Computed values

According to optB88-vdW, COTe (R3m, #160) (at p = 2 GPa) has a V/N of 22.7 Å³/atom. According to LDA, BaCrF6 (Fm-3m, #225) (in the SrCrF6 lattice) has a total magnetic moment per atom of 0.25 μB/atom. According to HISS, SrMg2Au2Al2 (R-3m, #166) has a theoretical energy gap of 0.00 eV. At the optB86b-vdW level, Mg2Ge3 (C2/m, #12) shows an enthalpy of formation of -0.04 eV per atom. According to HSE06, TiRhCoGe (R3m, #160) ((0001)-plane biaxial strain: +1.6%, cell clamped out of plane) has a theoretical energy gap of 0.85 eV. At the revM11 level, C7BrF4N (Pna21) (at 1 GPa) shows a theoretical energy gap of 9.31 eV. According to PBEsol, fcc NpH2 (+1.6% (001) biaxial strain) (remark: not the ground state) has an average DOS within approximately ±0.2 eV of the Fermi level of 1.494 states/eV per atom, an average electron speed at the Fermi level of 1.343 10⁵ m/s, a spin polarization near E_F of 75.22 %, a maximum site-projected spin moment of 2.918 μ_B, a total energy per atom referenced to zero strain of 0.810 meV atom⁻¹ and an average of the two in-plane principal stresses (tension taken as positive) of 0.671 GPa. At the BLYP level, Mg4Sn2S3Se3 (Cm) (remark: doubtful: it includes the strain energy of another functional's geometry) shows an enthalpy of formation of -1.06 eV per atom.